DFT results

Task: estimate the DFT-r2SCAN result for a neutral vacancy on the calcium sublattice (V_Ca) in Al4Ga3CuCa2 in P-4m2 (supercell size: 30 atoms).
Answer: avg. 1NN radial relaxation around the defect (+ outward, − inward) -0.011 Å and maximum host-atom displacement 0.175 Å

Task: estimate the DFT-r2SCAN result for aluminum on the nickel site (Al_Ni) (site 2 of 3) in Ni3PdFe5Mn in P4mm (6.67% Al substitution).
Answer: unit-cell edge length a 2.599 Å, c-axis length 18.02 Å, average bond length at the dopant site (12 nearest neighbors) 2.584 Å and relative change in volume per atom 0.382 %

Task: estimate the r2SCAN+rVV10+SOC result for As substituting for Se in TlAuSe in C2/m (1 in 12) (remark: doubtful: the average over energy may be far from the value at the Fermi level itself, and can even change the other way).
Answer: mean density of states in a window of roughly ±0.4 eV centred on EF 0.158 states/eV per atom

Task: estimate the mBEEF result for the PbScIO6 (11-20) surface in P312 (8.1 Å thick).
Answer: electron affinity (EA) 5.3 eV

Q: What does DSH give for PdPbF4 in I4/mcm?
A: The calculated widest DOS gap near the Fermi level EF is 5.497 eV and the calculated gap between the highest occupied and lowest unoccupied levels is 5.497 eV.

Q: What does DFT-r2SCAN give for the Ni6CoFe3 (010) surface in P2_1/m (4.0 Å thick)?
A: The net magnetization is 1.5 μ_B/atom.

Task: estimate the DFT-HSE06 result for the (11-20) surface of Co2NiCu in R3m (3.7 Å film).
Answer: calculated electronic band gap 0.0 eV

Q: What does DFT-HSE06 give for Sn2CdPbTe4 in C2/m (remark: doubtful: the gap is so narrow that the bands may be inverted)?
A: The mh* (harmonic average over directions) is 0.161 m0.

Task: estimate the PET-OMat-S (machine-learned potential) result for tungsten on the zinc site (W_Zn) in wurtzite-stannite ZnCu2GeS4 (1 out of 4).
Answer: substitution energy E_sub 3.1 eV

Task: estimate the HSEsol result for the Au2MgCa (11-20) surface in R-3m (11.6 Å thick) (remark: doubtful: it includes the strain energy of another functional's geometry).
Answer: specific surface energy 0.9 J/m²

Q: What does DFT-HSE06 give for HfGa2-type Al2Ti?
A: The mean density of states in a window of roughly ±0.4 eV centred on EF is 0.326 states/eV per atom.

Q: What does DFT-r2SCAN give for Sn substituting for Sc in a sheet of ScPS4 (1 in 6)?
A: The IP is 5.9 eV.

Q: What does DFT-r2SCAN give for cadmium on the gold site (Cd_Au) (10-fold site) in Au6Pd in P4/mmm (1 out of 24)?
A: The substitution energy E_sub is -0.8 eV.

Task: estimate the MACE-MPA-0+D3(BJ) (machine-learned potential) result for a neutral Sn vacancy (site 2 of 2) in HfSnO4 in Pmmm (24-atom cell, from the pure elements).
Answer: formation enthalpy 12.4 eV

Task: estimate the DFT-PBEsol result for the Co3WTi4 (110) surface in P4/mmm (6.4 Å thick).
Answer: electron work function 4.4 eV

Task: estimate the DFT-HSE06 result for the Pd2Mo (100) surface in Cmcm (4.1 Å thick).
Answer: calculated electronic band gap 0.0 eV

Q: What does MACE-MPA-0 (machine-learned potential) give for NbMo4Cr in P4/mmm?
A: The volume per atom is 16 Å³/atom.

Task: estimate the DFT-PBEsol result for nickel on the manganese site (Ni_Mn) in CoMn3 in P6_3/mmc (1 out of 18).
Answer: substitution energy E_sub 0.2 eV

Q: What does DFT-PBEsol give for a neutral vacancy on the tellurium sublattice (V_Te) (site 1 of 3) in ZnCd5Se3Te3 in P3m1 (36-atom cell, chemical potentials of the pure elements)?
A: The formation enthalpy is 2.2 eV.

Q: What does HISS give for a neutral chromium-on-titanium antisite (Cr_Ti) in TiCr2O4 in Fddd (supercell size: 28 atoms)?
A: The calculated widest DOS gap near the Fermi level EF is 3.527 eV, the calculated gap between the highest occupied and lowest unoccupied levels is 3.527 eV, the net spin magnetic moment per cell is 2 μ_B and the largest on-site spin moment is 3.216 μ_B.

Task: estimate the DFT-PBEsol result for a neutral vacancy on the sulfur sublattice (V_S) (site 7 of 7) in Sn2Hf2S7Se in Pm (supercell size: 24 atoms).
Answer: calculated gap between the highest occupied and lowest unoccupied levels 0.000 eV

Q: What does rSCAN give for a neutral vacancy on the chlorine sublattice (V_Cl) in ilmenite-type MnNaCl3 (supercell size: 30 atoms)?
A: The calculated widest DOS gap near the Fermi level EF is 2.416 eV and the calculated gap between the highest occupied and lowest unoccupied levels is 0.000 eV.

Q: What does DFT-HSE06 give for sulfur on the selenium site (S_Se) (site 3 of 3) in La6GeSe5 in C2/m (1 out of 15)?
A: The substitution energy E_sub is -0.2 eV.

Q: What does DFT-HSE06 give for phosphorus on the oxygen site (P_O) (next to 1 In and 2 Ta) in wolframite-type TaInO4 (3.12% P substitution)?
A: The calculated widest DOS gap near the Fermi level EF is 2.057 eV, the calculated gap between the highest occupied and lowest unoccupied levels is 2.057 eV, the net spin magnetic moment per cell is 1 μ_B and the largest on-site spin moment is 0.452 μ_B.

Q: What does optB86b-vdW give for antimony on the silicon site (Sb_Si) in wurtz-stannite CdCu2SiS4 (1 out of 4) (remark: doubtful: the moment doesn't fit the electron count, so bands are partly filled on this k-mesh)?
A: The net spin magnetic moment per cell is 0.844 μ_B and the largest on-site spin moment is 0.117 μ_B.

Task: estimate the DFT-r2SCAN result for the K3F2Br (100) surface in Immm (12.8 Å thick).
Answer: electron affinity (EA) 0.8 eV

Task: estimate the PBEsol+DMFT result for SrCoN2 in Cmce.
Answer: maximum PM-phase persistent d-shell moment 0.227 μ_B, largest equal-time local magnetic moment of any d shell 1.605 μ_B and m*/m_band 1.250

In the lab, bulk La2Se3 (I-43d) shows a band gap of 2.3 eV.
Task: estimate the MS0 result for the La2Se3 (0001) surface in R-3c (9.8 Å thick).
Answer: calculated electronic band gap 2.8 eV

Q: What does r2SCAN+D3(BJ)-ATM give for the VAl2O5 (010) surface in Cmcm (9.3 Å thick)?
A: The mean density of states in a window of roughly ±0.2 eV centred on EF is 0.164 states/eV per atom, the spin polarization ratio near the Fermi energy is 100 % and the largest on-site spin moment is 1.232 μ_B.

Q: What does DFT (LDA) give for PdPtSn2S8 in P-1?
A: The volume per atom is 19 Å³/atom.

Task: estimate the DFT-HSE06 result for a neutral niobium-on-nickel antisite (Nb_Ni) (site 3 of 3) in Ni7Nb in P-6m2 (supercell size: 24 atoms) (remark: doubtful: the average over energy may be far from the value at the Fermi level itself, and can even change the other way).
Answer: mean density of states in a window of roughly ±0.4 eV centred on EF 0.539 states/eV per atom

Q: What does DFT-PBEsol give for ScAuIn in P-62m?
A: The ΔEf is -0.7 eV/atom.